Simulation summary

According to TPSS, trigonal PdInSn2 [P-3m1, trigonal] ((10-10) in-plane biaxial strain of +2.4%) has a theoretical band gap of 0.00 eV.